{"compound": "ScNaV2O7", "space_group": "C2", "method": "PBEsol", "remark": "doubtful", "directionally averaged hole effective mass (harmonic mean) [m_0]": 4.314}
{"compound": "C₂H₆N₄Se₂", "space_group": "#14", "system": "(001)-plane biaxial strain: +1%", "method": "r2SCAN", "directionally averaged hole effective mass (harmonic mean) [m_0]": 1.383}
{"compound": "CuAlSiTe₄", "space_group": "#82", "method": "r2SCAN", "remark": "doubtful", "directionally averaged hole effective mass (harmonic mean) [m_0]": 0.366}
{"compound": "Cd₆S₂SeTe₃", "space_group": "#8", "system": "(001) plane strained biaxially by +2%, remaining dimensions unchanged", "method": "r2SCAN", "directionally averaged hole effective mass (harmonic mean) [m_0]": 0.246, "average in-plane normal stress (+ tensile, − compressive) [GPa]": 1.957}
{"compound": "C₆H₆S₆", "space_group": "#14", "method": "r2SCAN+D3(BJ)", "directionally averaged hole effective mass (harmonic mean) [m_0]": 3.474}
{"compound": "Hf₂TiSiO₈", "space_group": "#10", "method": "PBEsol", "directionally averaged hole effective mass (harmonic mean) [m_0]": 1.878}
{"compound": "ordered Mg₀.₅Hg₀.₅Te", "space_group": "#31", "system": "+0.75% uniaxial strain parallel to [010]", "method": "rSCAN", "directionally averaged hole effective mass (harmonic mean) [m_0]": 0.444, "E(ε) − E(0) [meV atom⁻¹]": 0.225, "longitudinal stress in uniaxial tension (+) or compression (−) [GPa]": 0.281}
{"compound": "Fr₄AgBr₃", "space_group": "#65", "method": "TASK", "remark": "doubtful", "directionally averaged hole effective mass (harmonic mean) [m_0]": 2.674}
{"compound": "Pb₂SnO₄", "space_group": "#139", "system": "P = 3 GPa", "method": "r2SCAN", "directionally averaged hole effective mass (harmonic mean) [m_0]": 0.673, "median photon energy hν for optical transitions [eV]": 6.087}
{"compound": "ordered CaZr₀.₅Ti₀.₅N₂", "space_group": "#99", "method": "r2SCAN", "directionally averaged hole effective mass (harmonic mean) [m_0]": 0.568}
{"compound": "C5H7N11O6", "space_group": "P-1", "system": "at 1 GPa", "method": "optB88-vdW", "remark": "doubtful", "directionally averaged hole effective mass (harmonic mean) [m_0]": 8.638}
{"compound": "ordered In₀.₅Al₀.₅P₀.₂₅Sb₀.₇₅", "space_group": "#115", "method": "PBEsol", "directionally averaged hole effective mass (harmonic mean) [m_0]": 0.101, "Hill shear modulus [GPa]": 26.94, "E_Hill [GPa]": 69.16, "single-crystal elastic constant C11 [GPa]": 94.98, "single-crystal elastic constant C12 [GPa]": 23.82}
{"compound": "BaHSeI", "space_group": "#186", "method": "r2SCAN", "directionally averaged hole effective mass (harmonic mean) [m_0]": 1.897, "Hill shear modulus [GPa]": 5.53, "E_Hill [GPa]": 14.95, "single-crystal elastic constant C11 [GPa]": 24.85, "single-crystal elastic constant C12 [GPa]": 18.60}
{"compound": "Hf₂Ni₂AlAs", "space_group": "#122", "system": "+1% uniaxial strain parallel to [001]", "method": "r2SCAN+rVV10", "remark": "doubtful", "directionally averaged hole effective mass (harmonic mean) [m_0]": 0.632}
{"compound": "AgCdPS₄", "space_group": "#82", "method": "TPSS", "directionally averaged hole effective mass (harmonic mean) [m_0]": 0.804}
{"compound": "InSnCrCl₆", "space_group": "#143", "method": "rVV10", "remark": "doubtful", "directionally averaged hole effective mass (harmonic mean) [m_0]": 2.612, "max. atomic spin moment ms [μB]": 2.707}